Computed values

2H-AlN, Zn–Mg defect pair (Zn_Al–Mg_Al), charge -1, spin 1/2, about Cs symmetry, nucleus: N with 3 Al at 1.85 to 1.86 Å and 1 Mg at 2.07 Å, 3.15 Å from the atom with the most spin / r²SCAN on HSE06 geometries (remark: in a test radical the isotropic part was over 25% off the all-electron value) / ¹⁴N isotropic hyperfine coupling constant: 5.19 MHz / ¹⁴N anisotropic hyperfine constant b (A∥ = a + 2b): 3.58 MHz